{"formula": "CaVAs2O8", "sg": "C2/m", "xc": "EV93", "largest single-site spin moment (m_max) [Bohr magnetons]": 0.988}
{"formula": "RbCrSe2(11-20) slab", "sg": "R-3m", "case": "d_slab = 7.6 Å", "xc": "GGA-PBEsol", "largest single-site spin moment (m_max) [Bohr magnetons]": 3.048}
{"formula": "HfMnO4", "sg": "P2/c", "xc": "revTPSS", "remark": "not the ground state", "largest single-site spin moment (m_max) [Bohr magnetons]": 2.666}
{"formula": "Cr4NiGaS8", "sg": "I-4m2", "xc": "HSE", "remark": "doubtful", "largest single-site spin moment (m_max) [Bohr magnetons]": 3.065}